Computed values

a-HfO2 (6.7 OH/nm²), Hf atom (in C6H16HfN2; bonded to 2 N, and to 3 O of the surface) of the adsorbed product of the step O-H* + O-Hf(NEtMe)3* → (O)2Hf(NEtMe)2* + HNEtMe (earlier: Hf(NEtMe)4 binds at O-H and loses NEtMe as HNEtMe), surface coverage 0.84 nm⁻² by HSE06 ΔSCF on r2SCAN+rVV10 geometries (remark: its lab check passed, but had no case like this; one small patch, and a learned potential made the glass; the product may have lower forms; less sure for a transition metal in a compound) => Hf 4f7/2 relative binding energy (substrate line set to zero) -0.32 eV